1. La3Pd2CuIn3 in P-62m, (10-10) surface, 6.6 Å film: SG4 electron work function 2.55 eV
2. Sc2Ge in P4/nmm, (101) surface, 10.6 Å film: rev-vdW-DF2 electron work function 2.94 eV
3. Zr3RuZn2 in P-3m1, (10-10) surface, 15.9 Å film: r²SCAN electron work function 3.75 eV
4. orthorhombic LaRhIn2 in Cmcm, (001)-oriented surface, 4.0 Å thin film: HSE electron work function 3.46 eV